DFT results

- α-Co [P6₃/mmc]: PBEsol+SOC net magnetic moment 1.54 μB per atom [experiment: saturation moment per atom 1.7 μB (hcp)]
- MgTiZn₂ [P4/mmm], Hg on the Zn site (HgZn), 1 in 16: PBEsol density of states within about 0.4 eV of the Fermi level 0.584 states/eV per atom
- Tl₂ZrBr₆ [R3̄], Hf on the Zr site (HfZr), 1 in 4: r2SCAN+rVV10 lattice constant a 7.460 Å, lattice constant c 17.74 Å, mean distance from the doped site to its 6 nearest neighbours 2.605 Å, change in volume per atom -0.205 %
- MgLaNO [Pmc2₁], Au on the Mg site (AuMg), 1 in 8: PBEsol+D3 (remark: doubtful: it includes the strain energy of another functional's geometry) substitution energy 3.22 eV
- La₆ZnBi₂ [P6̄2m]: HSE06 density of states within about 0.2 eV of the Fermi level 1.124 states/eV per atom
- MoCoGe [Pnma], (001) surface, 13.9 Å film: SCAN+rVV10 (remark: doubtful: it includes the strain energy of another functional's geometry) surface energy 2.74 J/m²
- ordered In₀.₈₇₅Ga₀.₁₂₅Se [Cm], nanosheet, 1 layer: HSE12s+SOC (remark: doubtful) ionization potential 6.42 eV
- La₂Pd₆B [R3̄m]: PBEsol volume 16.9 Å³ per atom
- B1 BaO: r2SCAN volume 21.3 Å³ per atom
- Mg₂PtPd₃ [Cmmm], neutral B interstitial (Bᵢ), 36-atom cell, from the pure elements: r2SCAN formation energy 0.65 eV
- NbAu₄ [I4/m]: PBEsol+DMFT largest lasting moment of a d shell in the paramagnet 0.471 μB, largest instantaneous moment of a d shell 1.845 μB, mass enhancement of the quasiparticles 1.250
- Ti2MoN3 [P4/mmm]: HSE06 density of states within about 0.4 eV of the Fermi level 0.445 states/eV per atom
- Tl₃ClBr₂ [C2/m], S on the Cl site (SCl), 1 in 5: r2SCAN-L calculated widest gap near the Fermi level 2.111 eV, calculated gap between filled and empty levels 0.000 eV
- Sr₂LiAg₃Al₂Se₈ [P2]: TASK density of states within about 0.4 eV of the Fermi level 0.273 states/eV per atom
- PbGe₃STe₂Se [Cm]: r2SCAN formation energy -0.18 eV per atom
- Li₂SrAsH [Cmcm], neutral Li self-interstitial (Liᵢ), 40-atom cell: HSE06 calculated widest gap near the Fermi level 1.805 eV, calculated gap between filled and empty levels 0.000 eV
- ordered CoNiGe₀.₅Si₁.₅ [Fmm2], (110) surface, 11.0 Å film: LDA (remark: doubtful: it includes the strain energy of another functional's geometry) surface energy 1.54 J/m²
- LaY₂In₆ [P6/mmm]: MS-PBEl (remark: doubtful) density of states within about 0.2 eV of the Fermi level 0.420 states/eV per atom
- Fe₄CoSi, film, in (101) orientation,, about 11 Å thick (on the ordered crystal's own axes), with Ni for the outermost Fe: PBEsol mean distance to the nearest neighbour 2.360 Å, height between the outermost atoms 9.500 Å, distance from a replaced site to the nearest atom of the rest of the film 2.282 Å
- RbIO₂F₂ [Pca2₁], (100) surface, 8.4 Å film: HSE06 ionization potential 7.22 eV
- TaNbC2 [P-6m2], Si substituting for C (next to 3 Nb and 2 Ta), 1 in 16: LDA (remark: doubtful: it includes the strain energy of another functional's geometry) substitution energy 3.21 eV
- Ag₃Sc₂AlO₆ [C2/m]: r2SCAN+rVV10 median energy of the optical transitions 5.671 eV
- Cs2KInBr4 [I4/mmm]: HSE06 elastic constant C44 3.59 GPa, Poisson's ratio (Hill average) 0.299, longitudinal speed of sound in a polycrystal 2.432 km/s, transverse speed of sound in a polycrystal 1.303 km/s, elastic Debye temperature 122.7 K
- In8Sn3 [C2/m], (110) surface, 13.0 Å film: PBEsol surface energy 0.49 J/m²